First-principles data

Task: estimate the r²SCAN+rVV10 result for a-Si0.259C0.397N0.345:H (42 at.% H, ρ = 2.469 g/cm³) (remark: a learned potential made the glass).
Answer: Young's modulus 184 GPa, mean coordination 3.60, average bond length d_avg 1.670 Å, formation energy per atom -0.339 eV atom⁻¹ and pressure P 13 GPa

Q: What does r²SCAN give for a-Ta-Zr-O (cation ratio Ta:Zr = 61:39) (remark: a learned potential made the glass)?
A: The DC dielectric constant is 20.5.

Task: estimate the r²SCAN result for amorphous Sb40S30Se30 (remark: a learned potential made the glass).
Answer: DC dielectric constant 26.1

Task: estimate the r²SCAN with HSE06's shift result for amorphous germanium-arsenic-tellurium (11 at.% Ge, 50 at.% As and 39 at.% Te) (remark: a learned potential made the glass).
Answer: n(1550 nm) 4.196

Q: What does r²SCAN with HSE06's shift give for amorphous Zn51Al20Si19Sn10 oxide (remark: a learned potential made the glass)?
A: The n(633 nm) is 1.781.

Q: What does r²SCAN with HSE06's shift give for amorphous germanium-antimony-tellurium-selenium (20 at.% Ge, 5 at.% Sb, 25 at.% Te and 50 at.% Se) (remark: a learned potential made the glass; this method failed a lab check: Tauc gap, between like materials)?
A: The computed optical gap E_opt from Tauc extrapolation is 1.20 eV.

Q: What does r²SCAN give for a-Zn-Ge-W-Ga-O (cation ratio Zn:Ge:W:Ga = 54:30:10:6) (remark: a learned potential made the glass)?
A: The DC dielectric constant is 10.9.

Task: estimate the r²SCAN with HSE06's shift result for amorphous Ge30Te50Se20 (remark: a learned potential made the glass; this method failed a lab check: Tauc gap, between like materials).
Answer: computed optical gap E_opt from Tauc extrapolation 0.702 eV